With r2SCAN, we obtain for ZrC [Fm-3m, cubic] (under uniaxial tension along [111], all other stress components relaxed) (remark: not checked against measurements; approximate; only a few wavevectors were tested) a soft-phonon-limited theoretical strength (true stress) of 56.3 GPa and a nominal tensile strain at the onset of instability of 16.1 %.
Calculations on RuSi [Pm-3m, cubic] (shear plane (123), shear direction [-1-11], remaining stresses zero) with r2SCAN (remark: not checked against measurements; approximate; only a few wavevectors were tested) yield a soft-phonon-limited theoretical strength (true stress) of 17.9 GPa and a critical engineering shear strain γc for the first lattice instability of 14.9 %.
Calculations on SiO2 [P42/mnm, tetragonal] (rutile-type structure, uniaxial tension along [100], other stresses relaxed) with r2SCAN (remark: not checked against measurements; approximate; only a few wavevectors were tested) yield a soft-phonon-limited theoretical strength (true stress) of 29.5 GPa and a nominal tensile strain at the onset of instability of 10.9 %.